Within SevenNet-0 (machine-learned potential), rhombohedral GaAu₂Sr (No. 166) is found to have a VRH shear modulus G of 16.77 GPa, a Young's modulus (Voigt–Reuss–Hill average) of 45.90 GPa, an elastic constant C11 of 86.99 GPa, an elastic constant C12 of 52.31 GPa, an elastic constant C13 of 45.42 GPa and an elastic constant C33 of 68.94 GPa.
Within LDA, rhombohedral SnNi₂Sb (No. 166) (constrained to the Au₂SnSb lattice) is found to have a density of states within about 0.2 eV of the Fermi energy of 0.714 states/eV per atom and an average vF of 5.224 10⁵ m/s.
trigonal Ga₂ZnPt₂ (No. 164) was studied in MS0, where its heat of formation equals -0.64 eV atom⁻¹.
ZrTiSi (P-62m) was studied in PBEsol, where its volume per atom equals 17.2 Å3/atom.
Within HSE06, rhombohedral magnesium sulphide (No. 160) is found to have a computed electronic band gap of 4.52 eV.
Within r²SCAN, tetragonal Ga₃ZnBa (No. 119) is found to have a volume per atom of 22.0 Å3/atom.
A15 PdV₃ was studied in r²SCAN, where its max. Γ phonon freq. (computed cell) equals 297.3 1/cm, its Poisson's ratio (Voigt–Reuss–Hill average) equals 0.317, its polycrystalline longitudinal sound velocity equals 6.495 km/s, its vt (polycrystal) equals 3.363 km/s and its Debye temperature from elastic constants equals 468.3 K.
Within PBEsol, tetragonal Ni₂TiCa (No. 123) is found to have a volume per atom of 15.9 Å3/atom.